Simulation summary

According to rev-vdW-DF2, CH3O adsorbed on Ir(111) precovered with 3.9 CO per nm² (1.03 nm² cell) has a minimum adsorbate–surface O–Ir distance of 2.15 angstrom, a maximum C–H bond distance in the adsorbate of 1.11 angstrom and an intra-adsorbate C–O bond length of 1.44 angstrom.